{"formula": "the fourth transition state in the aqueous oxidation of the In-N bond of In(OH)2(H2O)-NH2 (a cluster model of InN) by Br2", "case": "3 further explicit waters, etchant at 1 mol/L, multistep oxidation; at this point: In-N breaks", "xc": "B3LYP-D4/C-PCM", "In–N_LG distance (LG: leaving group) [Å]": 3.316, "magnitude of the imaginary vibrational frequency [cm⁻¹]": 89}